Task: estimate the HSE06+BSE result for CaAl2O4 (P21/m) (-2.4% uniaxial strain along [100]).
Answer: refractive index at λ = 589 nm from the Bethe–Salpeter equation 1.833
In experiments on unstrained CaAl2O4 (P21/c), the refractive index is 1.643 (at 589 nm).

Q: What does HSE06+BSE give for Y2Si2O7 (P21/m)?
A: The refractive index at λ = 589 nm from the Bethe–Salpeter equation is 1.828.
In experiments on Y2Si2O7 (phase not stated), the refractive index is 1.738 (at 589 nm, middle principal value).

Task: estimate the HSE06+BSE result for ScInAl₂N₄ (P2/m, #10) (pressure: 4 GPa).
Answer: refractive index at λ = 589 nm from the Bethe–Salpeter equation 2.664

Q: What does HSE06+BSE give for La₂AlGaO₆ (R3̄, #148)?
A: The refractive index at λ = 589 nm from the Bethe–Salpeter equation is 2.083.